{"formula": "GeAsSe", "sg": "Pnna", "case": "point defect N(i)", "xc": "DD-RSH-CAM", "distance from the N atom to its nearest neighbour, As (charge +1) [Å]": 1.85, "distance from the N atom to its nearest neighbour, As (charge 0) [Å]": 1.83, "distance from the N atom to its nearest neighbour, Ge (charge -1) [Å]": 1.85}
{"formula": "α-As2Te3", "sg": "C2/m", "case": "point defect N(Te), Wyckoff position 4i, 3-fold coordinated by As, average bond length 2.80 Å", "xc": "hybrid DFT (HSE06)", "remark": "this charge state isn't settled", "distance from the N atom to its nearest neighbour, As (charge -1) [Å]": 1.90, "displacement of the N atom from the lattice site (charge -1) [Å]": 1.06}